First-principles data

optB88-vdW//rev-vdW-DF2 run on the reaction MoF5(g) + 13/4 SiH2I2(g) → MoSi2(s) + 5/4 SiF4(g) + 13/2 HI(g) (remark: this method missed its lab check, putting depositions too far uphill) finished: ZPE-uncorrected reaction energy (electronic energies only) = -2.60 eV, Gibbs reaction energy at 200 °C, all gases at 1 bar each = -4.43 eV, Gibbs reaction energy at 300 °C, all gases at 1 bar each = -4.76 eV, Gibbs reaction energy at 400 °C, all gases at 1 bar each = -5.09 eV
r²SCAN+rVV10 run on bare GaSb(110), etch step (*Sb)2(*SbH)GaCl → the surface without it + GaCl(g) (GaCl leaving; once the site has reacted with 1 HCl), 1.58 nm² cell (remark: not checked against measurements; it's only for a move to another site) finished: surface reaction energy before product desorption = 1.07 eV
rev-vdW-DF2 run on 1L-HfSe2 on polar 1L-CuBiP2Se6, √3×√3 on 1×1, rotated 30°, polar layer strained to match, dipole switched from pointing away from HfSe2 to pointing toward it (remark: not checked against measurements; sensitive to the choice of valence shells) finished: change in areal energy density = -0.24 meV/Å²
r²SCAN on HSE06 geometries run on ordered Hf0.5Zr0.5O2 (Pc), Y_Hf-Ta_Hf pair, polar orthorhombic phase, Hf and Zr in alternate (001) planes, charge +1, spin 1/2, about C1 symmetry, nucleus: Y with 7 O at 2.15 to 2.42 Å, part of the defect, 4.64 Å from the atom with the most spin (remark: a lower, rearranged state exists; the isotropic part lacks core polarization) finished: ⁸⁹Y isotropic hyperfine coupling constant = -2.54 MHz, axial component b of the ⁸⁹Y hyperfine tensor (where A∥ = a + 2b) = -1.74 MHz